Simulation summary

crystal & case & functional & ⁶⁹Ga quadrupole coupling constant [MHz] & net spin within the atom's Voronoi cell [electrons] \\
\hline
alpha-GaN & $\mathrm{Mn_{Ga}}$-$\mathrm{F_{N}}$ complex, charge -1, spin 5/2, about C1 symmetry, nucleus: Ga with 3 N at 2.00 to 2.06 Å, 3.08 Å from the atom with the most spin & DD-PBE0 on HSE06 geometries & -23.4 & 0.007 \\